Relaxed structures from a DFT study of the etch step (*O)2SiF(OH) + HF(g) + H2O(g) → (*O)2SiF2 + H2O(g) + H2O(g) (HF replacing OH, with H2O as the proton's relay) on α-quartz SiO2(0001) with 9.7 geminal silanols per nm²

They can include metastable forms, forms that only their symmetry keeps from distorting, and reference structures, such as a clean host or a free molecule. Many lattices were held, and may come from another functional. Learned potentials proposed many of the starting structures, and made any amorphous part.

A slab (2 F, 30 H, 84 O and 35 Si atoms), relaxed in r2SCAN+rVV10 with the first 56 atoms held:
151
Lattice="12.8783 0 0 -6.4392 11.153 0 0 0 25" pbc="T T F"
O 4.898 0.035 6
H 0.004 0.703 6.009
O 0.299 1.628 6
H 8.283 2.296 6.009
O 8.578 3.221 6
H 3.683 3.89 6.009
O 3.978 4.815 6
H -0.916 5.483 6.009
O -0.621 6.408 6
H 7.363 7.076 6.009
O 7.658 8.001 6
H 2.764 8.669 6.009
O 3.058 9.595 6
H -1.836 10.263 6.009
H 6.634 0.006 6.192
H 2.035 1.599 6.192
H 10.314 3.192 6.192
H 5.714 4.786 6.192
H 1.115 6.379 6.192
H -3.484 7.972 6.192
H 4.794 9.565 6.192
O 7.541 0.274 6.441
O 2.942 1.867 6.441
O -1.658 3.46 6.441
O 6.621 5.053 6.441
O 2.022 6.647 6.441
O -2.578 8.24 6.441
O 5.701 9.833 6.441
Si 4.106 0.968 7.098
Si -0.493 2.562 7.098
Si 7.786 4.155 7.098
Si 3.187 5.748 7.098
Si -1.413 7.341 7.098
Si 6.866 8.935 7.098
Si 2.267 10.528 7.098
O 9.677 0.513 7.697
O 5.077 2.107 7.697
O 0.478 3.7 7.697
O 8.757 5.293 7.697
O 4.157 6.887 7.697
O -0.442 8.48 7.697
O -5.042 10.073 7.697
O -0.869 1.538 8.291
O 7.41 3.131 8.291
O 2.81 4.724 8.291
O -1.789 6.317 8.291
O 6.49 7.911 8.291
O 1.891 9.504 8.291
O -2.709 11.097 8.291
Si 10.744 0.739 8.89
Si 6.144 2.333 8.89
Si 1.545 3.926 8.89
Si -3.054 5.519 8.89
Si 5.225 7.113 8.89
Si 0.625 8.706 8.89
Si -3.974 10.299 8.89
O 6.637 0.912 9.47
O 2.025 2.514 9.503
O 10.297 4.103 9.496
O 5.689 5.686 9.477
O 1.093 7.287 9.491
O -3.495 8.884 9.491
O 4.805 10.472 9.465
O 10.058 1.566 10.091
O 5.46 3.155 10.098
O 0.858 4.769 10.093
O 9.145 6.367 10.095
O 4.542 7.944 10.093
O -0.064 9.536 10.091
O -4.655 11.135 10.094
Si 1.734 1.473 10.707
Si 10.01 3.058 10.697
Si 5.408 4.654 10.687
Si 0.825 6.26 10.71
Si -3.765 7.861 10.713
Si 4.495 9.447 10.674
Si -0.109 11.036 10.677
O 4.86 0.115 11.298
O 0.266 1.679 11.349
O 8.537 3.256 11.335
O 3.022 9.686 11.286
O 3.951 4.844 11.356
O -0.607 6.487 11.424
O 7.673 8.108 11.406
O 7.434 0.103 11.836
O -1.747 3.28 11.841
O 6.546 4.898 11.81
O 1.98 6.495 11.819
O -2.62 8.096 11.835
O 5.603 9.668 11.829
O 2.853 1.688 11.861
Si 2.331 10.586 12.439
Si 4.173 0.989 12.471
Si -0.447 2.579 12.49
Si 7.841 4.194 12.452
Si 3.264 5.785 12.478
Si -1.336 7.417 12.536
Si 6.91 9.023 12.508
O 9.804 0.562 12.937
O 8.929 5.282 12.939
O 5.233 2.075 13.015
O 0.62 3.681 12.997
O 4.361 6.848 12.988
O -4.974 10.179 13.047
O -0.299 8.51 13.102
O 3.776 0.062 13.734
O 1.961 9.682 13.722
O -0.875 1.715 13.785
O 7.402 3.373 13.77
O 2.799 4.947 13.781
O -1.824 6.548 13.815
O 6.489 8.148 13.802
Si -3.038 5.577 14.242
Si 10.72 0.838 14.255
Si 6.175 2.448 14.283
Si 1.546 4.052 14.271
Si 5.264 7.21 14.286
Si 0.718 8.843 14.327
Si -3.926 10.369 14.261
O -2.278 4.334 14.934
O -3.367 9.032 14.937
O 4.904 10.692 14.949
O 6.947 1.232 15.006
O 2.305 2.804 14.983
O 6.06 5.962 14.964
O 1.422 7.547 14.999
H -3.867 8.205 15.031
H 10.2 3.451 15.12
H 4.468 9.846 15.146
H 6.6 0.329 15.209
H 5.647 5.095 15.166
H 7.884 6.178 15.215
H 0.992 6.685 15.171
H 8.868 1.592 15.265
O 9.825 1.788 15.254
H 1.854 1.997 15.265
H 4.309 3.177 15.289
O 5.264 3.365 15.294
H -0.326 4.748 15.276
O 0.63 4.939 15.295
O 8.847 6.369 15.302
H 3.354 7.806 15.293
O 4.307 8.016 15.332
F 1.788 0.122 15.358
O -0.005 9.826 15.396
H -0.566 9.486 16.131
H -3.243 6.733 16.843
O -2.587 6.933 17.543
H -1.894 8.238 17.471
F -1.372 9.07 17.47
H -3.01 6.751 18.387

A slab (2 F, 30 H, 84 O and 35 Si atoms), relaxed in r2SCAN+rVV10 with the first 56 atoms held:
151
Lattice="12.8783 0 0 -6.4392 11.153 0 0 0 25" pbc="T T F"
O 4.898 0.035 6
H 0.004 0.703 6.009
O 0.299 1.628 6
H 8.283 2.296 6.009
O 8.578 3.221 6
H 3.683 3.89 6.009
O 3.978 4.815 6
H -0.916 5.483 6.009
O -0.621 6.408 6
H 7.363 7.076 6.009
O 7.658 8.001 6
H 2.764 8.669 6.009
O 3.058 9.595 6
H -1.836 10.263 6.009
H 6.634 0.006 6.192
H 2.035 1.599 6.192
H 10.314 3.192 6.192
H 5.714 4.786 6.192
H 1.115 6.379 6.192
H -3.484 7.972 6.192
H 4.794 9.565 6.192
O 7.541 0.274 6.441
O 2.942 1.867 6.441
O -1.658 3.46 6.441
O 6.621 5.053 6.441
O 2.022 6.647 6.441
O -2.578 8.24 6.441
O 5.701 9.833 6.441
Si 4.106 0.968 7.098
Si -0.493 2.562 7.098
Si 7.786 4.155 7.098
Si 3.187 5.748 7.098
Si -1.413 7.341 7.098
Si 6.866 8.935 7.098
Si 2.267 10.528 7.098
O 9.677 0.513 7.697
O 5.077 2.107 7.697
O 0.478 3.7 7.697
O 8.757 5.293 7.697
O 4.157 6.887 7.697
O -0.442 8.48 7.697
O -5.042 10.073 7.697
O -0.869 1.538 8.291
O 7.41 3.131 8.291
O 2.81 4.724 8.291
O -1.789 6.317 8.291
O 6.49 7.911 8.291
O 1.891 9.504 8.291
O -2.709 11.097 8.291
Si 10.744 0.739 8.89
Si 6.144 2.333 8.89
Si 1.545 3.926 8.89
Si -3.054 5.519 8.89
Si 5.225 7.113 8.89
Si 0.625 8.706 8.89
Si -3.974 10.299 8.89
O 6.673 0.915 9.447
O 2.027 2.513 9.5
O 10.303 4.11 9.505
O 5.687 5.681 9.467
O 1.055 7.278 9.497
O -3.489 8.883 9.483
O 4.795 10.476 9.488
O 10.059 1.569 10.089
O 5.464 3.147 10.104
O 0.852 4.761 10.096
O 9.13 6.372 10.089
O 4.558 7.95 10.102
O -0.052 9.538 10.091
O -4.657 11.131 10.095
Si 1.732 1.472 10.705
Si 10.015 3.057 10.699
Si 5.407 4.652 10.677
Si 0.8 6.249 10.716
Si -3.772 7.867 10.708
Si 4.506 9.448 10.702
Si -0.097 11.045 10.652
O 4.858 0.145 11.21
O 0.26 1.68 11.334
O 8.534 3.246 11.321
O 3.945 4.844 11.335
O 3.033 9.667 11.333
O 7.679 8.155 11.413
O -0.62 6.437 11.474
O 7.429 0.099 11.831
O -1.743 3.273 11.847
O 6.544 4.9 11.8
O 1.971 6.508 11.803
O -2.621 8.08 11.824
O 2.847 1.687 11.86
O 5.613 9.684 11.861
Si 4.145 0.916 12.435
Si 7.83 4.173 12.439
Si 3.261 5.799 12.445
Si -0.439 2.568 12.492
Si 6.947 9.081 12.533
Si 2.314 10.582 12.459
Si -1.374 7.38 12.558
O 8.932 5.242 12.943
O 4.364 6.869 12.932
O 9.782 0.56 12.963
O 0.643 3.653 13.005
O 5.196 1.974 13.062
O -0.341 8.479 13.125
O -4.956 10.16 13.188
O -2.686 11.014 13.569
O 7.365 3.339 13.738
O -0.865 1.679 13.769
O 2.808 4.984 13.764
O 6.502 8.109 13.796
O 1.909 9.705 13.756
O -1.923 6.584 13.864
Si 10.735 0.816 14.258
Si 6.151 2.419 14.288
Si 1.566 4.077 14.265
Si -3.026 5.464 14.257
Si 5.244 7.179 14.253
Si 0.661 8.857 14.34
Si -3.892 10.422 14.499
H 7.855 8.336 14.723
O -2.103 4.247 14.791
O 6.014 5.919 14.929
O 4.902 10.655 14.943
O 2.344 2.871 15.02
O 1.396 7.598 15.049
O -4.197 8.788 15.036
O 6.956 1.253 15.061
H 10.372 3.391 15.08
H 5.592 5.049 15.122
H 4.449 9.815 15.124
F 1.602 0.342 15.249
H 6.622 0.345 15.243
H 1.913 2.028 15.237
H -0.325 4.762 15.204
H 0.984 6.72 15.197
H 8.912 1.62 15.293
O 9.876 1.773 15.283
H 4.278 3.175 15.266
O 5.236 3.362 15.274
O 0.628 4.981 15.256
H 7.866 5.863 15.251
H 3.335 7.8 15.261
O 4.293 7.992 15.299
O -0.123 9.829 15.392
O 8.824 5.917 15.451
H -1.092 9.816 15.504
F -2.798 10.385 15.801
H -3.785 8.437 15.925
H -3.524 6.875 16.893
O -3.176 7.771 17.077
H -3.461 8.047 17.953

A slab (2 F, 30 H, 84 O and 35 Si atoms), relaxed in r2SCAN+rVV10 with the first 56 atoms held:
151
Lattice="12.8783 0 0 -6.4392 11.153 0 0 0 25" pbc="T T F"
O 4.898 0.035 6
H 0.004 0.703 6.009
O 0.299 1.628 6
H 8.283 2.296 6.009
O 8.578 3.221 6
H 3.683 3.89 6.009
O 3.978 4.815 6
H -0.916 5.483 6.009
O -0.621 6.408 6
H 7.363 7.076 6.009
O 7.658 8.001 6
H 2.764 8.669 6.009
O 3.058 9.595 6
H -1.836 10.263 6.009
H 6.634 0.006 6.192
H 2.035 1.599 6.192
H 10.314 3.192 6.192
H 5.714 4.786 6.192
H 1.115 6.379 6.192
H -3.484 7.972 6.192
H 4.794 9.565 6.192
O 7.541 0.274 6.441
O 2.942 1.867 6.441
O -1.658 3.46 6.441
O 6.621 5.053 6.441
O 2.022 6.647 6.441
O -2.578 8.24 6.441
O 5.701 9.833 6.441
Si 4.106 0.968 7.098
Si -0.493 2.562 7.098
Si 7.786 4.155 7.098
Si 3.187 5.748 7.098
Si -1.413 7.341 7.098
Si 6.866 8.935 7.098
Si 2.267 10.528 7.098
O 9.677 0.513 7.697
O 5.077 2.107 7.697
O 0.478 3.7 7.697
O 8.757 5.293 7.697
O 4.157 6.887 7.697
O -0.442 8.48 7.697
O -5.042 10.073 7.697
O -0.869 1.538 8.291
O 7.41 3.131 8.291
O 2.81 4.724 8.291
O -1.789 6.317 8.291
O 6.49 7.911 8.291
O 1.891 9.504 8.291
O -2.709 11.097 8.291
Si 10.744 0.739 8.89
Si 6.144 2.333 8.89
Si 1.545 3.926 8.89
Si -3.054 5.519 8.89
Si 5.225 7.113 8.89
Si 0.625 8.706 8.89
Si -3.974 10.299 8.89
O 6.645 0.908 9.452
O 2.036 2.524 9.529
O 10.312 4.114 9.516
O 5.684 5.685 9.478
O 1.047 7.263 9.457
O -3.489 8.879 9.467
O 4.787 10.47 9.475
O 10.084 1.575 10.101
O 5.461 3.151 10.102
O 0.845 4.754 10.095
O 9.137 6.369 10.09
O 4.543 7.949 10.093
O -0.035 9.533 10.104
O -4.655 11.136 10.094
Si 1.757 1.468 10.73
Si 10.046 3.064 10.72
Si 5.407 4.651 10.687
Si 0.79 6.252 10.686
Si -3.759 7.867 10.694
Si 4.503 9.447 10.691
Si -0.099 11.041 10.666
O 4.872 0.102 11.276
O 3.038 9.675 11.34
O 0.296 1.692 11.384
O 8.568 3.245 11.354
O 3.947 4.848 11.356
O -0.632 6.432 11.436
O 7.687 8.13 11.392
O 1.969 6.543 11.75
O 7.452 0.131 11.817
O 6.552 4.888 11.802
O -2.602 8.109 11.795
O 5.624 9.683 11.831
O 2.865 1.633 11.899
O -1.703 3.282 11.866
Si 3.251 5.851 12.418
Si 2.33 10.613 12.449
Si 4.151 0.859 12.511
Si -0.403 2.586 12.534
Si 7.843 4.179 12.454
Si -1.353 7.402 12.52
Si 6.931 9.025 12.51
O 8.93 5.265 12.948
O 4.351 6.925 12.892
O 9.816 0.576 12.953
O -0.263 8.468 13.045
O 5.19 1.949 13.109
O 0.684 3.642 13.098
O -4.974 10.154 13.114
O -2.675 10.969 13.663
O -0.856 1.702 13.813
O 7.363 3.347 13.751
O 2.767 5.121 13.769
O -1.9 6.629 13.833
O 6.48 8.107 13.763
O 1.916 9.777 13.77
Si 5.22 7.221 14.224
Si 10.72 0.864 14.267
Si 6.134 2.453 14.316
Si 1.534 4.247 14.337
Si -3.059 5.587 14.267
Si 0.663 8.902 14.3
Si -4.074 10.444 14.45
O -2.175 4.366 14.871
O 5.934 5.966 14.958
O 4.893 10.688 14.973
F 2.1 0.753 15.102
O 6.918 1.297 15.136
H 5.542 5.072 15.112
H 7.832 6.076 15.111
O 1.399 7.702 15.095
H -1.214 9.772 15.14
H 4.426 9.829 15.077
H 10.302 3.515 15.151
H -0.418 4.954 15.166
O 0.527 5.208 15.191
H 0.967 6.826 15.233
O 4.275 8.087 15.248
F -3.241 9.274 15.2
H 6.564 0.388 15.26
H 8.881 1.629 15.31
O 9.844 1.791 15.289
O 2.334 3.228 15.304
H 4.25 3.294 15.279
O 5.22 3.428 15.268
H 3.317 7.878 15.252
O -0.256 9.851 15.271
H 2.063 2.304 15.398
O 8.772 6.169 15.371
H 6.52 10.265 15.41
O -5.442 9.961 15.613
H 7.447 9.107 16.165
H 8.216 7.308 16.646
O 7.575 7.896 17.094
H 6.775 7.366 17.184

A slab (2 F, 30 H, 84 O and 35 Si atoms), relaxed in r2SCAN+rVV10 with the first 56 atoms held:
151
Lattice="12.8783 0 0 -6.4392 11.153 0 0 0 25" pbc="T T F"
O 4.898 0.035 6
H 0.004 0.703 6.009
O 0.299 1.628 6
H 8.283 2.296 6.009
O 8.578 3.221 6
H 3.683 3.89 6.009
O 3.978 4.815 6
H -0.916 5.483 6.009
O -0.621 6.408 6
H 7.363 7.076 6.009
O 7.658 8.001 6
H 2.764 8.669 6.009
O 3.058 9.595 6
H -1.836 10.263 6.009
H 6.634 0.006 6.192
H 2.035 1.599 6.192
H 10.314 3.192 6.192
H 5.714 4.786 6.192
H 1.115 6.379 6.192
H -3.484 7.972 6.192
H 4.794 9.565 6.192
O 7.541 0.274 6.441
O 2.942 1.867 6.441
O -1.658 3.46 6.441
O 6.621 5.053 6.441
O 2.022 6.647 6.441
O -2.578 8.24 6.441
O 5.701 9.833 6.441
Si 4.106 0.968 7.098
Si -0.493 2.562 7.098
Si 7.786 4.155 7.098
Si 3.187 5.748 7.098
Si -1.413 7.341 7.098
Si 6.866 8.935 7.098
Si 2.267 10.528 7.098
O 9.677 0.513 7.697
O 5.077 2.107 7.697
O 0.478 3.7 7.697
O 8.757 5.293 7.697
O 4.157 6.887 7.697
O -0.442 8.48 7.697
O -5.042 10.073 7.697
O -0.869 1.538 8.291
O 7.41 3.131 8.291
O 2.81 4.724 8.291
O -1.789 6.317 8.291
O 6.49 7.911 8.291
O 1.891 9.504 8.291
O -2.709 11.097 8.291
Si 10.744 0.739 8.89
Si 6.144 2.333 8.89
Si 1.545 3.926 8.89
Si -3.054 5.519 8.89
Si 5.225 7.113 8.89
Si 0.625 8.706 8.89
Si -3.974 10.299 8.89
O 6.63 0.904 9.459
O 2.035 2.517 9.505
O 10.294 4.104 9.494
O 5.714 5.703 9.504
O 1.126 7.285 9.462
O -3.505 8.882 9.497
O 4.791 10.478 9.487
O 10.041 1.586 10.084
O 5.494 3.165 10.112
O 0.83 4.758 10.074
O 9.146 6.364 10.104
O 4.517 7.946 10.077
O -0.059 9.528 10.096
O -4.657 11.13 10.092
Si 1.727 1.469 10.697
Si 10.017 3.076 10.713
Si 5.44 4.663 10.713
Si 0.796 6.256 10.662
Si -3.786 7.858 10.717
Si 4.463 9.438 10.679
Si -0.111 11.032 10.668
O 4.847 0.096 11.273
O 0.259 1.663 11.33
O 3.956 4.844 11.335
O -0.662 6.53 11.288
O 2.99 9.676 11.295
O 8.594 3.354 11.427
O 7.642 8.094 11.399
O 7.424 0.12 11.83
O -1.711 3.286 11.826
O 1.908 6.44 11.818
O 5.564 9.639 11.844
O 2.838 1.665 11.863
O 6.551 4.907 11.868
O -2.663 8.105 11.859
Si 4.16 0.958 12.448
Si 3.224 5.765 12.443
Si 2.311 10.592 12.445
Si -0.433 2.566 12.482
Si -1.337 7.409 12.469
Si 6.857 8.964 12.516
Si 7.848 4.235 12.568
O 9.804 0.552 12.938
O 4.261 6.897 12.921
O 5.211 2.027 13.02
O 0.657 3.648 12.981
O -0.288 8.506 13.014
O -5.04 10.133 13.07
O 8.842 5.341 13.206
O -1.724 6.48 13.719
O 1.919 9.713 13.74
O -2.684 11.144 13.692
O -0.847 1.672 13.761
O 7.368 3.311 13.802
O 2.827 4.905 13.759
O 6.427 8.068 13.792
Si 10.749 0.803 14.242
Si 5.14 7.194 14.244
Si -3.957 10.344 14.224
Si 6.141 2.391 14.299
Si 1.57 4.022 14.259
Si -2.889 5.546 14.348
Si 0.694 8.807 14.278
O -2.054 4.208 14.743
F -3.493 8.969 14.833
O 1.439 7.501 14.893
O 4.938 10.645 14.91
O 6.892 1.154 15.013
O 2.324 2.753 14.961
O 5.764 5.902 14.984
H 10.381 3.396 15.074
H 5.375 5.008 15.097
H 0.985 6.671 15.143
H 4.477 9.804 15.097
H 6.511 0.277 15.237
H -0.308 4.68 15.225
H 8.924 1.573 15.294
O 9.883 1.737 15.278
H 4.245 3.061 15.283
O 5.195 3.278 15.304
O 0.652 4.877 15.299
H 3.275 7.858 15.266
O 4.228 8.081 15.271
H 1.82 2.032 15.355
O -0.103 9.681 15.393
F -4.604 11.145 15.43
O -3.412 6.219 15.71
H 8.613 6.666 15.957
H -0.686 9.138 15.982
H 6.656 6.709 16.397
H -2.194 7.324 16.412
H 7.097 8.169 16.611
O 7.353 7.26 16.798
O -1.451 7.863 16.758
H -1.351 7.624 17.683

A slab (2 F, 30 H, 84 O and 35 Si atoms), relaxed in r2SCAN+rVV10 with the first 56 atoms held:
151
Lattice="12.8783 0 0 -6.4392 11.153 0 0 0 25" pbc="T T F"
O 4.898 0.035 6
H 0.004 0.703 6.009
O 0.299 1.628 6
H 8.283 2.296 6.009
O 8.578 3.221 6
H 3.683 3.89 6.009
O 3.978 4.815 6
H -0.916 5.483 6.009
O -0.621 6.408 6
H 7.363 7.076 6.009
O 7.658 8.001 6
H 2.764 8.669 6.009
O 3.058 9.595 6
H -1.836 10.263 6.009
H 6.634 0.006 6.192
H 2.035 1.599 6.192
H 10.314 3.192 6.192
H 5.714 4.786 6.192
H 1.115 6.379 6.192
H -3.484 7.972 6.192
H 4.794 9.565 6.192
O 7.541 0.274 6.441
O 2.942 1.867 6.441
O -1.658 3.46 6.441
O 6.621 5.053 6.441
O 2.022 6.647 6.441
O -2.578 8.24 6.441
O 5.701 9.833 6.441
Si 4.106 0.968 7.098
Si -0.493 2.562 7.098
Si 7.786 4.155 7.098
Si 3.187 5.748 7.098
Si -1.413 7.341 7.098
Si 6.866 8.935 7.098
Si 2.267 10.528 7.098
O 9.677 0.513 7.697
O 5.077 2.107 7.697
O 0.478 3.7 7.697
O 8.757 5.293 7.697
O 4.157 6.887 7.697
O -0.442 8.48 7.697
O -5.042 10.073 7.697
O -0.869 1.538 8.291
O 7.41 3.131 8.291
O 2.81 4.724 8.291
O -1.789 6.317 8.291
O 6.49 7.911 8.291
O 1.891 9.504 8.291
O -2.709 11.097 8.291
Si 10.744 0.739 8.89
Si 6.144 2.333 8.89
Si 1.545 3.926 8.89
Si -3.054 5.519 8.89
Si 5.225 7.113 8.89
Si 0.625 8.706 8.89
Si -3.974 10.299 8.89
O 6.631 0.905 9.459
O 2.035 2.516 9.504
O 10.294 4.104 9.495
O 5.714 5.703 9.503
O 1.123 7.284 9.462
O -3.504 8.882 9.495
O 4.79 10.478 9.486
O 10.042 1.586 10.084
O 5.493 3.165 10.111
O 0.831 4.757 10.075
O 9.147 6.364 10.103
O 4.518 7.946 10.077
O -0.058 9.528 10.096
O -4.657 11.131 10.092
Si 1.728 1.469 10.697
Si 10.016 3.076 10.713
Si 5.439 4.663 10.712
Si 0.795 6.255 10.663
Si -3.784 7.858 10.716
Si 4.464 9.438 10.68
Si -0.109 11.032 10.669
O 4.849 0.097 11.273
O 0.261 1.665 11.332
O 3.956 4.846 11.334
O -0.662 6.525 11.292
O 2.992 9.674 11.298
O 8.592 3.351 11.425
O 7.644 8.093 11.397
O 7.427 0.121 11.83
O -1.713 3.286 11.828
O 1.909 6.443 11.817
O 5.567 9.64 11.843
O 2.839 1.666 11.863
O 6.55 4.906 11.867
O -2.66 8.107 11.857
Si 4.162 0.959 12.448
Si 3.224 5.768 12.443
Si 2.313 10.593 12.446
Si -0.432 2.569 12.483
Si -1.336 7.409 12.47
Si 6.859 8.963 12.514
Si 7.848 4.235 12.565
O 9.808 0.551 12.939
O 4.261 6.901 12.921
O 5.213 2.028 13.019
O 0.655 3.652 12.981
O -0.283 8.504 13.011
O -5.037 10.132 13.068
O 8.844 5.341 13.198
O -1.728 6.487 13.725
O 1.919 9.717 13.743
O -2.683 11.146 13.692
O -0.846 1.675 13.763
O 7.37 3.313 13.803
O 2.828 4.908 13.758
O 6.43 8.067 13.789
Si 10.751 0.804 14.244
Si 5.145 7.191 14.243
Si -3.957 10.346 14.223
Si 6.143 2.393 14.3
Si 1.571 4.024 14.258
Si -2.895 5.551 14.346
Si 0.695 8.807 14.277
O -2.061 4.216 14.753
F -3.493 8.975 14.84
O 1.443 7.504 14.894
O 4.942 10.647 14.914
O 6.893 1.155 15.015
O 2.327 2.755 14.956
O 5.768 5.896 14.977
H 10.375 3.404 15.082
H 5.377 5.003 15.091
H 0.991 6.675 15.15
H 4.481 9.805 15.096
H 6.511 0.279 15.237
H -0.302 4.688 15.237
H 8.924 1.571 15.295
O 9.883 1.737 15.278
H 1.827 2.024 15.338
H 4.244 3.063 15.28
O 5.195 3.278 15.304
O 0.658 4.882 15.3
H 3.282 7.858 15.27
O 4.236 8.078 15.274
F 1.833 0 15.424
O -0.11 9.678 15.39
O -3.435 6.224 15.703
H 8.597 6.69 15.922
H -0.695 9.133 15.976
H 6.632 6.734 16.431
H -2.201 7.332 16.407
H 7.043 8.206 16.622
O 7.33 7.304 16.801
O -1.448 7.851 16.762
H -1.466 7.724 17.714

A slab (2 F, 30 H, 84 O and 35 Si atoms), relaxed in r2SCAN+rVV10 with the first 56 atoms held:
151
Lattice="12.8783 0 0 -6.4392 11.153 0 0 0 25" pbc="T T F"
O 4.898 0.035 6
H 0.004 0.703 6.009
O 0.299 1.628 6
H 8.283 2.296 6.009
O 8.578 3.221 6
H 3.683 3.89 6.009
O 3.978 4.815 6
H -0.916 5.483 6.009
O -0.621 6.408 6
H 7.363 7.076 6.009
O 7.658 8.001 6
H 2.764 8.669 6.009
O 3.058 9.595 6
H -1.836 10.263 6.009
H 6.634 0.006 6.192
H 2.035 1.599 6.192
H 10.314 3.192 6.192
H 5.714 4.786 6.192
H 1.115 6.379 6.192
H -3.484 7.972 6.192
H 4.794 9.565 6.192
O 7.541 0.274 6.441
O 2.942 1.867 6.441
O -1.658 3.46 6.441
O 6.621 5.053 6.441
O 2.022 6.647 6.441
O -2.578 8.24 6.441
O 5.701 9.833 6.441
Si 4.106 0.968 7.098
Si -0.493 2.562 7.098
Si 7.786 4.155 7.098
Si 3.187 5.748 7.098
Si -1.413 7.341 7.098
Si 6.866 8.935 7.098
Si 2.267 10.528 7.098
O 9.677 0.513 7.697
O 5.077 2.107 7.697
O 0.478 3.7 7.697
O 8.757 5.293 7.697
O 4.157 6.887 7.697
O -0.442 8.48 7.697
O -5.042 10.073 7.697
O -0.869 1.538 8.291
O 7.41 3.131 8.291
O 2.81 4.724 8.291
O -1.789 6.317 8.291
O 6.49 7.911 8.291
O 1.891 9.504 8.291
O -2.709 11.097 8.291
Si 10.744 0.739 8.89
Si 6.144 2.333 8.89
Si 1.545 3.926 8.89
Si -3.054 5.519 8.89
Si 5.225 7.113 8.89
Si 0.625 8.706 8.89
Si -3.974 10.299 8.89
O 4.826 10.471 9.437
O 6.629 0.913 9.484
O 2.023 2.513 9.506
O 10.281 4.097 9.498
O 5.701 5.701 9.508
O 1.092 7.282 9.472
O -3.494 8.884 9.489
O 10.064 1.559 10.1
O 5.456 3.163 10.09
O 0.859 4.767 10.093
O 9.152 6.369 10.1
O 4.533 7.951 10.083
O -0.059 9.535 10.095
O -4.67 11.13 10.087
Si 4.503 9.458 10.65
Si 1.714 1.466 10.701
Si 10.003 3.054 10.704
Si 5.414 4.652 10.706
Si 0.826 6.263 10.697
Si -3.766 7.864 10.712
Si -0.121 11.032 10.687
O 3.031 9.742 11.24
O 4.844 0.097 11.305
O 0.243 1.678 11.332
O 8.532 3.229 11.35
O 3.952 4.85 11.366
O -0.61 6.491 11.404
O 7.67 8.107 11.404
O -1.752 3.29 11.843
O 1.984 6.52 11.795
O -2.62 8.11 11.832
O 5.604 9.686 11.808
O 7.412 0.096 11.861
O 2.817 1.656 11.871
O 6.542 4.853 11.85
Si 2.337 10.595 12.421
Si 4.14 0.961 12.475
Si -0.451 2.581 12.482
Si 7.831 4.13 12.495
Si 3.26 5.809 12.472
Si -1.333 7.419 12.519
Si 6.901 9.029 12.495
O 9.765 0.59 12.966
O 5.178 2.071 13.003
O 0.625 3.67 12.99
O 8.916 5.197 13.019
O 4.356 6.873 12.978
O -4.975 10.177 13.032
O -0.285 8.504 13.087
O 3.76 0.024 13.741
O 2.012 9.63 13.67
O -0.881 1.714 13.774
O 7.371 3.246 13.776
O 2.765 4.993 13.774
O -1.833 6.559 13.791
O 6.465 8.187 13.796
Si 10.714 0.855 14.265
Si 6.027 2.516 14.305
Si 1.527 4.083 14.268
Si -3.059 5.634 14.291
Si 5.247 7.246 14.285
Si 0.769 8.801 14.29
Si -3.993 10.417 14.285
O 2.324 2.875 15.003
O 6.044 6.014 14.973
O 1.448 7.503 14.966
O 4.869 10.704 14.962
O -2.289 4.434 15.053
H -3.864 8.206 15.115
O -3.55 9.143 15.147
H 4.45 9.84 15.135
H 10.219 3.535 15.204
O 5.128 3.554 15.184
H 5.604 5.155 15.173
H 7.894 6.316 15.236
O 8.849 6.541 15.25
H 1.001 6.649 15.151
H 0.051 10.676 15.24
F 1.715 0.261 15.293
O 6.51 1.283 15.255
O 9.872 1.847 15.274
H 1.905 2.064 15.325
H 4.178 3.336 15.267
H -0.373 4.773 15.262
O 0.586 4.961 15.273
H 3.332 7.817 15.294
O 4.278 8.062 15.313
H 8.934 1.651 15.406
O 0.067 9.714 15.434
H 5.915 1.209 16.059
H -2.643 9.497 16.718
H -1.118 9.537 16.754
F 4.776 1.004 17.098
H -1.821 11.145 17.236
O -1.903 9.783 17.288
